{"compound": "wurtzite AlN with 16.7% Gd on the cation sublattice", "system": "σ = 0, monodomain, single SQS configuration, Al40Gd8N48", "method": "HSE06", "remark": "not checked against measurements", "stress-form piezoelectric constant (e33) [C/m2]": 1.61, "stress-form piezoelectric constant (e31) [C/m2]": -0.69, "stress-form piezoelectric constant (e15) [C/m2]": -0.40, "e31,f [C/m2]": -1.32}
{"compound": "polar o-HfO2 with 12.5% of the cations replaced by Er and 3.12% of the O sites left vacant as compensation", "system": "at zero stress, single quasirandom Hf28Er4O62 supercell without domain walls, tensor axes: 1 long axis, 3 along P (P = 0 in fluorite)", "method": "r²SCAN+rVV10", "remark": "not checked against measurements", "stress-form piezoelectric constant (e33) [C/m2]": -0.70, "stress-form piezoelectric constant (e31) [C/m2]": -0.07, "stress-form piezoelectric constant (e32) [C/m2]": -1.06, "stress-form piezoelectric constant (e15) [C/m2]": 0.25, "stress-form piezoelectric constant (e24) [C/m2]": 0.66}
{"compound": "wurtzite Al0.67Sc0.33N with 16.7% Ga on the cation sublattice", "system": "(0001) monodomain film, in-plane biaxial strain +2%, a single quasi-random Al24Sc16Ga8N48 configuration", "method": "r2SCAN", "remark": "not checked against measurements", "stress-form piezoelectric constant (e33) [C/m2]": 2.95, "stress-form piezoelectric constant (e31) [C/m2]": -0.61, "stress-form piezoelectric constant (e15) [C/m2]": -0.12, "e31,f [C/m2]": -2.66}
{"compound": "polar o-Hf0.5Zr0.5O2 with 3.12% of the cations replaced by Mg and 1.56% of the O sites left vacant as compensation", "system": "(001) layer strained biaxially by +1%, random alloy modelled by a single Zr16Hf15MgO63 SQS, no domain walls, long axis as 1 and polarization direction as 3, fluorite taken as the nonpolar reference", "method": "r²SCAN+rVV10", "remark": "not checked against measurements", "stress-form piezoelectric constant (e33) [C/m2]": -1.66, "stress-form piezoelectric constant (e31) [C/m2]": -2.01, "stress-form piezoelectric constant (e32) [C/m2]": -1.69, "stress-form piezoelectric constant (e15) [C/m2]": -0.36, "stress-form piezoelectric constant (e24) [C/m2]": 0.59}
{"compound": "wurtzite BeO with 41.7% Zn on the cation sublattice", "system": "σ = 0, monodomain, single SQS configuration, Be28Zn20O48", "method": "PBEsol", "remark": "not checked against measurements", "stress-form piezoelectric constant (e33) [C/m2]": 0.83, "stress-form piezoelectric constant (e31) [C/m2]": -0.42, "stress-form piezoelectric constant (e15) [C/m2]": -0.25, "e31,f [C/m2]": -0.70}
{"compound": "polar o-HfO2 with 9.38% of the cations replaced by Cd and 4.69% of the O sites left vacant as compensation", "system": "at zero stress, single quasirandom Hf29Cd3O61 supercell without domain walls, tensor axes: 1 long axis, 3 along P (P = 0 in fluorite)", "method": "LDA", "remark": "not checked against measurements", "stress-form piezoelectric constant (e33) [C/m2]": -1.14, "stress-form piezoelectric constant (e31) [C/m2]": -0.48, "stress-form piezoelectric constant (e32) [C/m2]": -1.11, "stress-form piezoelectric constant (e15) [C/m2]": 0.25, "stress-form piezoelectric constant (e24) [C/m2]": 0.60}
{"compound": "polar o-HfO2 with 12.5% of the cations replaced by Al and 3.12% of the O sites left vacant as compensation", "system": "(001) layer strained biaxially by +2%, random alloy modelled by a single Hf28Al4O62 SQS, no domain walls, long axis as 1 and polarization direction as 3, fluorite taken as the nonpolar reference", "method": "r²SCAN+rVV10", "remark": "not checked against measurements; a more distorted form of the stress-free polar phase is lower", "stress-form piezoelectric constant (e33) [C/m2]": -2.68, "stress-form piezoelectric constant (e31) [C/m2]": -3.01, "stress-form piezoelectric constant (e32) [C/m2]": -1.31, "stress-form piezoelectric constant (e15) [C/m2]": -0.23, "stress-form piezoelectric constant (e24) [C/m2]": 0.37}
{"compound": "Ga-Y co-doped wurtzite AlN with 16.7% Ga and 16.7% Y on the cation sites", "system": "σ = 0, monodomain, single SQS configuration, Al32Ga8Y8N48", "method": "r²SCAN+rVV10", "remark": "not checked against measurements", "stress-form piezoelectric constant (e33) [C/m2]": 1.67, "stress-form piezoelectric constant (e31) [C/m2]": -0.65, "stress-form piezoelectric constant (e15) [C/m2]": -0.39, "e31,f [C/m2]": -1.30}